Simulation summary

r2SCAN predicts that Sn on Al's site in alpha-Al2O3 (R-3c) (charge -1) has an O Bader charge averaged over 2 atoms located 4.2 Å from the center of the defect of -1.67 e.
PBEsol predicts that wurtzite GaN co-doped with Ca (16.7% of cation sites) and Nb (8.33% of cation sites) (zero pressure, one Ga36Ca8Nb4N48 SQS) (remark: the same calculation in r2SCAN+rVV10 missed its lab check) has an ion-clamped dielectric constant perpendicular to c of 6.48 and a high-frequency dielectric constant parallel to the c axis of 6.61.
rev-vdW-DF2//r2SCAN+rVV10 gives the reaction 1/2 F2(g) → F(surface) on initially bare Mo(110), after adsorbing 4.8 F per nm² (0.84 nm² cell) (remark: r2SCAN+rVV10 missed its lab check) a mean energy change of the reaction on going from zero to this coverage of -4.07 eV and a mean energy change of the reaction on going from 3.6 nm⁻² to this coverage of -4.03 eV.
transition-state theory on ωB97M-V//r2SCAN+rVV10 gives the reaction O-AlMe(OiPr)* + NH3 → O-Al(NH2)(OiPr)* + CH4 (co-reactant's ligand exchange; following O-H* + AlMe2(OiPr) → O-AlMe(OiPr)* + CH4; the grafted Al is bonded to one O and one OH of the surface) on α-cristobalite SiO2(101) with 4.9 single silanols per nm² (1.63 nm² cell) (remark: r2SCAN+rVV10 missed its lab check on barriers) a lg(k/s⁻¹), adsorbed state → TS, at 300 °C of -1.2 and a lg(k/s⁻¹), adsorbed state → TS, at 400 °C of 0.9.
transition-state theory on CCSD(T)//PBE0-D3(BJ) gives the gas-phase reaction GeMe4 + HF → GeMe3F + CH4 (remark: not checked against measurements; the barrier from the reactants' complex may be much higher) a log10(k_obs/s⁻¹) under pseudo-first-order conditions, 100 Pa co-reactant, 200 °C of -14.3, a log10(k_obs/s⁻¹) under pseudo-first-order conditions, 100 Pa co-reactant, 300 °C of -11.3 and a log10(k_obs/s⁻¹) under pseudo-first-order conditions, 100 Pa co-reactant, 400 °C of -9.1.
harmonic transition-state theory on optB88-vdW//rev-vdW-DF2 predicts that the reaction step c-C5H5* → CHCHCHCHCH* over Rh(111) (remark: the same calculation in rev-vdW-DF2 missed its lab check on barriers) has a log10 of the forward rate coefficient in s⁻¹ at 200 °C of 0.9, a log10 of the forward rate coefficient in s⁻¹ at 300 °C of 3.0, a log10 of the forward rate coefficient in s⁻¹ at 400 °C of 4.6 and a base-10 logarithm of the reverse reaction rate constant in s⁻¹ at 300 °C of 6.4.
HSE06 (partly with r2SCAN force constants) + T-matrix and Boltzmann transport predicts that germanium on the gallium site (GeGa) in rhombohedral ZnInGaO4 (R3m) (ordered host, 1×10²⁰ defects per cm³ in charge state +1, excluding free-carrier scattering) (remark: the same calculation in r2SCAN missed its lab check on dopants that give free carriers; the defect's scattering is probably a little low; the real, disordered material conducts heat much less well) has an average rate of phonon scattering by defects at 0.5 THz from bond-stiffness changes alone of 0.0022 ns⁻¹, an average rate of phonon scattering by defects at 1 THz from bond-stiffness changes alone of 0.030 ns⁻¹, an average rate of phonon scattering by defects at 1.5 THz from bond-stiffness changes alone of 0.13 ns⁻¹, an average rate of phonon scattering by defects at 2 THz from bond-stiffness changes alone of 0.45 ns⁻¹, an average rate of phonon scattering by defects at 3 THz from bond-stiffness changes alone of 14 ns⁻¹ and an average rate of phonon scattering by defects at 4 THz from bond-stiffness changes alone of 6.6 ns⁻¹.
r2SCAN+rVV10 gives a wurtzite-type Al0.67Sc0.33N(0001) capacitor with Ti-terminated TiN(111) electrodes at zero bias (8 cation planes thick, ordered alloy with zigzag chains of the rarer cation, rock-salt TiN strained to fit the film, abrupt single-domain model, with 1 N added for each outermost cation at its top interface) (remark: not checked against measurements; the electrode is strained by up to 5.6%; an electrode reconstructed) a difference in electron barrier height averaged over both contacts (upward minus downward polarisation) of -0.51 eV, an energy difference between polarization states (up minus down) of -2.74 J m-2 and a top-electrode bias that makes the up and down polarization states degenerate, to first order of 1.24 V.